Y2Sc2Ag7Hg (P1) by PET-OMat-S (machine-learned potential) -> Debye temperature Θ$_{D}$ from the average sound velocity 236.7 K